Calculated properties

* GaAlN2 (space group #8): PBE computed band gap 2.77 eV
* WMo2ReS8 (space group Pm), sheet, 1 layer: PBE+D3(BJ) electronic density of states near the Fermi level (within about 0.2 eV) 0.536 states/eV per atom
* (0001)-oriented beta-trisilicon tetranitride surface (space group #176), 4.4 Å thick: PBEsol average nearest-neighbor distance 1.671 angstrom, film thickness t from the outermost nuclear positions 3.617 angstrom, smallest interatomic separation 1.615 angstrom
* Mg2Ge3O8 (space group #12): MACE-MPA-0+D3(BJ) (machine-learned potential) lowest zone-centre optic mode frequency (negative when imaginary) 160.0 cm-1
* HfTa3C4 (space group #215): MS2 electronic density of states near the Fermi level (within about 0.4 eV) 0.321 states/eV per atom
* TaNbC2, (110)-oriented film, ~11 Å thick ({100} of the parent cubic lattice), outermost Nb replaced by Hf: PBEsol average nearest-neighbor distance 2.184 angstrom, thickness d from the bottommost to the topmost atom 9.052 angstrom, d_NN between a substituted site and the rest of the film 2.199 angstrom
* CuSe2 (space group Pa-3), (001) surface, 6.0 Å film: PBE (remark: doubtful: it includes the strain energy of another functional's geometry) surface energy γ 0.07 J/m^2
* vulcanite (CuTe) (space group Pmmn), sheet, 3 layers: revPBE+D3(BJ) WF 4.34 eV
* Fe3CoNi8 (space group #65), neutral Ni vacancy (site 2 of 3), cell size N_atoms = 24: PBE mean outward displacement of first-shell atoms from the defect site -0.022 angstrom, maximum displacement of a host atom from its unrelaxed position 0.077 angstrom
* SrAg2Ga (space group #166), Ca atom occupying a Sr lattice site, Ca doping level: 25%: r2SCAN cell length a 4.565 angstrom, unit-cell parameter c 15.91 angstrom, doped-site bond distance d_avg, averaged over the 14 nearest neighbours 3.487 angstrom, relative change in mean atomic volume -2.062 %
* AlBAs2 (space group #115): HSEsol computed widest DOS gap near the Fermi level E_F 1.301 eV, computed energy of the lowest unoccupied state relative to the highest occupied state 1.301 eV
* (10-10)-oriented L11 PtAg surface (space group #166), 6.5 Å thick: PET-MAD-S 1.6 (machine-learned potential) surface energy γ 1.52 J/m^2